Simulation summary

With r²SCAN, we obtain for neutral V_C in ZrNbCN in No. 123 (32-atom cell, from the pure elements) a formation energy of 0.48 eV.